Calculated properties

1. ordered Ga0.5Al0.5Sb (P-4m2), 2 GPa: PBEsol min. optical phonon freq. at Γ (imag. as negative) 50.18 1/cm, average lattice thermal conductivity at 300 K 28.33 W/m·K, lattice contribution to the thermal conductivity normal to the c axis at 300 K 29.04 W/m·K, c-axis phonon thermal conductivity κ_ph at T = 300 K 26.91 W/m·K, mean phonon thermal conductivity κ_ph at 300 K, excluding phonon-isotope scattering 28.96 W/m·K
2. rocksalt AgCl: LDA modulus of rigidity (Hill average) 8.84 GPa, Young's modulus E in the Hill approximation 25.46 GPa, C11 99.27 GPa, C12 55.38 GPa, C44 4.30 GPa, Poisson's ratio (Hill) 0.439 [observed: shear modulus 8.1 GPa (rocksalt), Young's modulus 20 GPa, C11 60 GPa (NaCl structure), C12 36 GPa (single crystal, 298 K), C44 6.25 GPa (single crystal, 293 K, ultrasonic), Poisson's ratio 0.41 (cerargyrite)]
3. rhombohedral GaF3: PBEsol ρ 4.471 g/cm3, average nearest-neighbor distance 1.899 Å, lattice parameter a 4.982 Å, c-axis lattice parameter 13.13 Å, avg. NN distance at the Ga site (6 neighbors) 1.899 Å [observed: density 4.47 g/cm³ (rhombohedral), a = 5, c = 12.97 Å (VF3 type)]
4. rutile-type RuO2, (001) biaxial strain, ε = +1%: r²SCAN calculated energy gap 0.00 eV [observed: unstrained RuO2 (rutile, P42/mnm): band gap 0 eV (metallic, no gap)]